Simulation summary

Calculations on a substitutional Se impurity at the N site (SeN) in GaInSc4N2 [P-6m2] (1 in 8) with MACE-MPA-0 (machine-learned potential) yield a substitution energy E_sub of 2.27 eV. With r²SCAN, we obtain for CdHgS2 [P4/mmm] a reflectance at 589 nm of 30.24 %, a n(589 nm) of 3.421, a n(193 nm) of 1.325 and an optical extinction coefficient at a wavelength of 193 nm of 1.675.